- N dangling bond (two Si back-bonds) with Se at the N site, near the polar-face Si3N4/Al0.25Ga0.75N interface, a-Si3N4/Al0.25Ga0.75N(000-1) N-face, interface 2, 1.8 Å into the a-Si3N4: HISS (remark: one site in one model; the glass itself may hold the carrier; the same calculation in HSE06 missed its lab check) defect transition level (+2/+1) above EV of Al0.25Ga0.75N 0.83 eV
- Al vacancy near the interface of SiO2 on the polar faces of Al0.25Ga0.75N, 5.9 Å deep in Al0.25Ga0.75N, measured from interface 1 (metal-polar (0001) face of Al0.25Ga0.75N against SiO2), 4 N neighbours: r2SCAN meta-GGA (remark: one site in one model; a broken-symmetry spin state; the same calculation in HSE06 missed its lab check) defect transition level (0/-1) above EV of Al0.25Ga0.75N 0.60 eV